r²SCAN run on La2CuZn7 [No. 115] finished: interband ε2 (0.5 eV) = 84, interband ε2 (0.75 eV) = 57, interband ε2 (1 eV) = 41, interband ε2 (1.25 eV) = 30, interband ε2 (1.5 eV) = 22, interband ε2 (2 eV) = 14